First-principles data

HSE06 gives a near-interface Ge DB (three Ge back bonds) with extra H in SiO2/Ge(001) (1.0 Å into the Ge from interface 2) (remark: one site in one model; a lower structure may be missing; not checked against measurements) a reaction energy ΔE for passivation with a reservoir of H2 molecules (Fermi level in the middle of the germanium band gap, negative when exothermic) of -0.42 eV.
r2SCAN gives a near-interface V_Ga-H defect in an Al2O3/GaN(0001) stack (3.4 Å into the GaN from interface 1, the Ga face, (0001), of GaN against Al2O3) (remark: one site in one model; the defect moves or rebonds away from this site; includes a wider rearrangement of the stack; not checked against measurements) a defect passivation energy with a reservoir of H2 molecules and a mid-gap Fermi level in GaN (negative for an exothermic reaction) of -2.31 eV.